First-principles data

hexagonal Sc3Ru3Ga2B [P-62m]; r2SCAN; average atomic basin volume of scandium from Bader analysis 10.0 Å3; average atomic basin volume of ruthenium from Bader analysis 19.4 Å3; average atomic basin volume of gallium from Bader analysis 18.9 Å3; average atomic basin volume of boron from Bader analysis 8.8 Å3
orthorhombic Cs2HgTiS4 [Fddd]; r2SCAN+rVV10; average atomic basin volume of cesium from Bader analysis 38.8 Å3; average atomic basin volume of mercury from Bader analysis 24.9 Å3; average atomic basin volume of titanium from Bader analysis 9.9 Å3; average atomic basin volume of sulfur from Bader analysis 35.3 Å3
cubic Sc4CoZn [F-43m]; r2SCAN; average atomic basin volume of scandium from Bader analysis 14.5 Å3; average atomic basin volume of cobalt from Bader analysis 29.1 Å3; average atomic basin volume of zinc from Bader analysis 26.4 Å3
triclinic C9H18N2O2 [P-1]; r2SCAN+rVV10; average atomic basin volume of carbon from Bader analysis 7.8 Å3; average atomic basin volume of hydrogen from Bader analysis 6.4 Å3; average atomic basin volume of oxygen from Bader analysis 16.1 Å3; average atomic basin volume of nitrogen from Bader analysis 13.4 Å3
tetragonal Pd6Au2Ga [P4_2/mnm]; r2SCAN; average atomic basin volume of palladium from Bader analysis 15.5 Å3; average atomic basin volume of gold from Bader analysis 17.1 Å3; average atomic basin volume of gallium from Bader analysis 11.6 Å3
hexagonal TaFeSi [P-62m]; r2SCAN; average atomic basin volume of tantalum from Bader analysis 13.8 Å3; average atomic basin volume of iron from Bader analysis 12.0 Å3; average atomic basin volume of silicon from Bader analysis 15.1 Å3
hexagonal Fe4Pd5 [P6_3/mcm]; r2SCAN; average atomic basin volume of iron from Bader analysis 11.1 Å3; average atomic basin volume of palladium from Bader analysis 16.5 Å3
monoclinic Mn4CrTe8 [C2/m]; r2SCAN+rVV10; average atomic basin volume of manganese from Bader analysis 12.8 Å3; average atomic basin volume of chromium from Bader analysis 12.2 Å3; average atomic basin volume of tellurium from Bader analysis 33.7 Å3
MgTaCoRu [F-43m]; r2SCAN; average atomic basin volume of magnesium from Bader analysis 4.8 Å3; average atomic basin volume of tantalum from Bader analysis 14.8 Å3; average atomic basin volume of cobalt from Bader analysis 16.0 Å3; average atomic basin volume of ruthenium from Bader analysis 21.6 Å3
tetragonal Ag2MnAlSe4 [I-4]; r2SCAN+rVV10; average atomic basin volume of silver from Bader analysis 22.7 Å3; average atomic basin volume of manganese from Bader analysis 14.5 Å3; average atomic basin volume of aluminum from Bader analysis 6.3 Å3; average atomic basin volume of selenium from Bader analysis 32.5 Å3
monoclinic LiCa2LaTe4 [P2/m]; r2SCAN+rVV10; average atomic basin volume of lithium from Bader analysis 4.6 Å3; average atomic basin volume of calcium from Bader analysis 14.8 Å3; average atomic basin volume of lanthanum from Bader analysis 23.2 Å3; average atomic basin volume of tellurium from Bader analysis 49.6 Å3
trigonal HfTaMoO6 [P-31c]; r2SCAN+U; average atomic basin volume of hafnium from Bader analysis 10.0 Å3; average atomic basin volume of tantalum from Bader analysis 9.0 Å3; average atomic basin volume of molybdenum from Bader analysis 13.1 Å3; average atomic basin volume of oxygen from Bader analysis 12.8 Å3
cubic Rb2NaCoH6 [Fm-3m]; r2SCAN; average atomic basin volume of rubidium from Bader analysis 25.3 Å3; average atomic basin volume of sodium from Bader analysis 10.7 Å3; average atomic basin volume of cobalt from Bader analysis 11.6 Å3; average atomic basin volume of hydrogen from Bader analysis 10.2 Å3
tetragonal Fe6RhPt [P4/mmm]; r2SCAN; average atomic basin volume of iron from Bader analysis 11.2 Å3; average atomic basin volume of rhodium from Bader analysis 16.2 Å3; average atomic basin volume of platinum from Bader analysis 18.9 Å3
rhombohedral La3AmZr4O14 [R-3m]; r2SCAN; average atomic basin volume of lanthanum from Bader analysis 18.2 Å3; average atomic basin volume of americium from Bader analysis 17.9 Å3; average atomic basin volume of zirconium from Bader analysis 10.2 Å3; average atomic basin volume of oxygen from Bader analysis 14.3 Å3
Zr3CoAl3Sn2 [P-62m]; r2SCAN; average atomic basin volume of zirconium from Bader analysis 16.2 Å3; average atomic basin volume of cobalt from Bader analysis 24.3 Å3; average atomic basin volume of aluminum from Bader analysis 11.6 Å3; average atomic basin volume of tin from Bader analysis 31.3 Å3
orthorhombic Ba6SrMg5 [Immm]; r2SCAN; average atomic basin volume of barium from Bader analysis 38.3 Å3; average atomic basin volume of strontium from Bader analysis 36.3 Å3; average atomic basin volume of magnesium from Bader analysis 53.6 Å3
tetragonal Ba2Al4Ge3Si [P-4m2]; r2SCAN; average atomic basin volume of barium from Bader analysis 25.9 Å3; average atomic basin volume of aluminum from Bader analysis 12.8 Å3; average atomic basin volume of germanium from Bader analysis 31.9 Å3; average atomic basin volume of silicon from Bader analysis 29.4 Å3
C30H18F4 [P-1]; r2SCAN+rVV10; average atomic basin volume of carbon from Bader analysis 10.2 Å3; average atomic basin volume of hydrogen from Bader analysis 6.4 Å3; average atomic basin volume of fluorine from Bader analysis 15.9 Å3
monoclinic Y2Co2SnSiC [Cm]; r2SCAN; average atomic basin volume of yttrium from Bader analysis 15.2 Å3; average atomic basin volume of cobalt from Bader analysis 14.3 Å3; average atomic basin volume of tin from Bader analysis 25.6 Å3; average atomic basin volume of silicon from Bader analysis 20.5 Å3; average atomic basin volume of carbon from Bader analysis 13.4 Å3
orthorhombic YNiCu [Pmma]; r2SCAN; average atomic basin volume of yttrium from Bader analysis 15.4 Å3; average atomic basin volume of nickel from Bader analysis 18.3 Å3; average atomic basin volume of copper from Bader analysis 19.3 Å3
cubic LaPdSb [F-43m]; r2SCAN+rVV10; average atomic basin volume of lanthanum from Bader analysis 22.3 Å3; average atomic basin volume of palladium from Bader analysis 22.5 Å3; average atomic basin volume of antimony from Bader analysis 33.7 Å3
cubic HfFeRuSi [F-43m]; r2SCAN; average atomic basin volume of hafnium from Bader analysis 11.6 Å3; average atomic basin volume of iron from Bader analysis 12.4 Å3; average atomic basin volume of ruthenium from Bader analysis 17.2 Å3; average atomic basin volume of silicon from Bader analysis 13.4 Å3
orthorhombic CaLa3VO8 [Cmcm]; r2SCAN; average atomic basin volume of calcium from Bader analysis 13.1 Å3; average atomic basin volume of lanthanum from Bader analysis 19.0 Å3; average atomic basin volume of vanadium from Bader analysis 7.6 Å3; average atomic basin volume of oxygen from Bader analysis 15.8 Å3